Computed values

- LiNiAsO4 in Pnma: r2SCAN+U Pugh's ratio B/G 1.67, longitudinal speed of sound 6.29 km s⁻¹, shear sound velocity 3.63 km s⁻¹, mean sound velocity vm 4.03 km s⁻¹, Debye temperature θD 547 K, κph,min 1.6 W m-1 K-1
- Y5Ag4Ga in P4/mmm: r²SCAN (remark: metallic, and in good metals electrons carry most of the heat) Pugh's ratio B/G 2.27, longitudinal speed of sound 4.15 km s⁻¹, shear sound velocity 2.19 km s⁻¹, mean sound velocity vm 2.44 km s⁻¹, Debye temperature θD 254 K, κph,min 0.58 W m-1 K-1
- Ba3Al2Si4 in C2/m: r²SCAN (remark: metallic, and in good metals electrons carry most of the heat) Pugh's ratio B/G 1.36, longitudinal speed of sound 4.92 km s⁻¹, shear sound velocity 2.99 km s⁻¹, mean sound velocity vm 3.31 km s⁻¹, Debye temperature θD 332 K, κph,min 0.69 W m-1 K-1
- BaAgP in P63/mmc: r2SCAN+rVV10 Pugh's ratio B/G 1.57, longitudinal speed of sound 4.28 km s⁻¹, shear sound velocity 2.51 km s⁻¹, mean sound velocity vm 2.78 km s⁻¹, Debye temperature θD 281 K, κph,min 0.59 W m-1 K-1